clean NiAl(110) surface, reaction [C6H6N]* + HfCl4 → Cl* + [C6H6N]HfCl3 at a full inhibitor layer of aniline (bound by aniline → C6H6N* + ½ H2; 4.3 per nm²), less one molecule per cell,, 0.92 nm² cell, gas at 10 Pa / transition-state theory on optB88-vdW//r²SCAN+rVV10 (remark: not checked against measurements; from a constrained structure, not a true saddle; with estimated vibrations) / log10 of the reactive sticking coefficient at 250 °C: -1.9
clean TiN(100) surface, reaction 2 PC6H6O3* → PC6H6O2* + PC6H5O3* + HO* at a full inhibitor layer of phenylphosphonic acid (bound by PhPO3H2 → PC6H6O3* + ½ H2; 4.5 per nm²), 1.78 nm² cell / transition-state theory on r²SCAN+rVV10 (remark: this method missed its lab check on layers' densities and losses; a higher saddle may lie on the way; other bonds change too; with estimated vibrations) / forward Arrhenius activation energy at 250 °C: 2.04 eV / log₁₀(A$_f$/s⁻¹) at 250 °C: 14.3 / log10 of the forward reaction rate constant in s⁻¹, T = 250 °C: -5.3 / lg(r$_f$ / s⁻¹) per site, reverse reaction excluded, T = 250 °C: -5.3
bare W(110) surface, reaction Mo(CO)6 → Mo(CO)6* (between the inhibitors) at a full inhibitor layer of (dimethylamino)dimethyl(octyl)silane (bound by SiMe2(nOct)(NMe2) → SiC11H26N* + CH3*; 1.3 per nm²), 1.48 nm² cell, gas at 10 Pa / transition-state theory on r²SCAN+rVV10 (remark: not checked against measurements; from a constrained structure, not a true saddle; the inhibitors move aside, over an unknown barrier; the top may be a constrained point on the way into the layer; with estimated vibrations) / activation energy for reaction out of the adsorbed state from the Arrhenius equation at 250 °C: 0.57 eV / log10 of the frequency factor for reaction of the adsorbed molecule in s⁻¹ at 250 °C: 12.1 / log10 of the forward rate constant from the adsorbed state (s⁻¹) at 250 °C: 6.6 / log10(k_−1/s⁻¹) for the reverse step at 250 °C: -21.6 / log10 of the reactive sticking coefficient at 250 °C: -4.5
bare Mo(110) surface, reaction [C4H9S]* + AlCl3 → Cl* + [C4H9S]AlCl2 at a full inhibitor layer of butanethiol (bound by BuSH → C4H9S* + ½ H2; 5.9 per nm²), 1.54 nm² cell, gas at 10 Pa / transition-state theory on optB88-vdW//r²SCAN+rVV10 (remark: not checked against measurements; from a constrained structure, not a true saddle; the products lie above the transition state; the top may be a constrained point on the way into the layer; with estimated vibrations) / common logarithm of the net per-site reaction rate in s⁻¹ at 150 °C, competition from other reactions ignored: -21.3 / common logarithm of the net per-site reaction rate in s⁻¹ at 250 °C, competition from other reactions ignored: -17.2 / common logarithm of the net per-site reaction rate in s⁻¹ at 350 °C, competition from other reactions ignored: -14.3
amorphous HfO$_2$ with no terminating surface groups, Mo(CO)6 adsorbed, 1.19 nm² cell / HSE06-D3(BJ)//r²SCAN+rVV10 (remark: not checked against measurements; one patch of a glass that a learned potential made) / E$_{ads}$ of the molecule (negative = bound): -1.21 eV
a-Al$_2$O$_3$ (F coverage: 7.2 nm⁻²), bis(ethylcyclopentadienyl)ruthenium adsorbed on a full inhibitor layer of (dimethylamino)trimethylsilane (bound by SiMe3(NMe2) → SiMe3(NMe2)*; 0.9 per nm²), 1.11 nm² cell, gas at 10 Pa / transition-state theory on rev-vdW-DF2//r²SCAN+rVV10 (remark: not checked against measurements; crowded by its periodic images; one patch of a glass that a learned potential made; the slab has a lower form; with estimated vibrations) / log10 θ$_{eq}$ of the intact molecule at 250 °C, neglecting reactions: -5.7
disordered RuO$_2$ layer on Ru(0001), with 3.8 OH per nm² (a model of ruthenium's native oxide), reaction HfCpCl3 → Hf(C5H5)Cl2* + Cl* (HfCpCl3 = trichloro(cyclopentadienyl)hafnium), 1.57 nm² cell / rev-vdW-DF2//r²SCAN+rVV10 (remark: r2SCAN+rVV10 missed its lab check on barriers; a structure isn't fully relaxed; an unconfirmed saddle; includes a change of the surface's moments; its electronic state is in doubt; one patch of a glass that a learned potential made) / surface reaction barrier starting from the adsorbed state: 0.43 eV
bare Ru(0001) surface, reaction Hf(NMe2)4 → C8H23HfN4* + H* (by C-H scission; Hf(NMe2)4 = tetrakis(dimethylamido)hafnium) at a full inhibitor layer of butylsilane (bound by SiH3(nBu) → SiC4H10* + H2; 6.3 per nm²), less one molecule per cell,, 1.57 nm² cell, gas at 10 Pa / transition-state theory on rev-vdW-DF2//r²SCAN+rVV10 (remark: not checked against measurements; a surface atom is drawn up, over an unknown barrier; from a constrained structure, not a true saddle; the reference layer relaxed to a lower form; with estimated vibrations) / activation energy for reaction out of the adsorbed state from the Arrhenius equation at 250 °C: 5.76 eV / log10 of the forward rate constant from the adsorbed state (s⁻¹) at 250 °C: -46.9 / log10 of the reactive sticking coefficient at 250 °C: -61.8